Computed values

When the Ti-P complex formed by replacing two Mo atoms with one Ti and one P in cubic Mo (Im-3m, #229) (supercell size: 108 sites) is calculated with r2SCAN, the pair separation r(Ti–P) for the most stable structure identified is 3.03 Å.